Calculated properties

Within ωB97X-D3(BJ), gaseous BMe2(CH2Ph)⁺ (doublet, cation of: (benzyl)dimethylborane) is found to have a highest Hirshfeld spin density on any one methyl ligand of 0.02 and a Hirshfeld spin population on the benzyl ligand of 0.89.